Simulation summary

rhombohedral Al4CuCo2Ru [R-3m, rhombohedral], neutral Cu-site vacancy, 32 atoms per supercell, pure elements as reference | SevenNet-l3i5 (machine-learned potential) | defect formation enthalpy ΔHf 0.1 eV